With AM05, we obtain for Fe₂GeS₂Se (Pc, monoclinic) (uniaxial strain ε = -2.4% along [001]) a calculated band gap of 0.30 eV.
With DFT (PBEsol), we obtain for Ag₃CuNi₂Sn₂ (Pm, monoclinic) (uniaxial strain ε = -1% along [001]) (remark: doubtful: the average over energy may be far from the value at the Fermi level itself, and can even change the other way) a density of states within about 0.2 eV of the Fermi energy of 0.426 states/eV per atom.
Calculations on Fe₂Co₃PtNi₂ (Pmmm, orthorhombic) with DFT (PBEsol) yield a ΔE_f of -0.08 eV/atom.
Calculations on Sr₂Zn₃As₂O₂ (I4/mmm, tetragonal) with SevenNet-0 (machine-learned potential) yield a cell volume per atom of 18.3 Å³/atom.